Simulation summary

Formula, Space group, System, Functional, Volume per atom [A^3/atom]
TiSi₃O₈, "R-3m, rhombohedral", R3m order with 12% unlike pairs, DFT (PBE), 19.2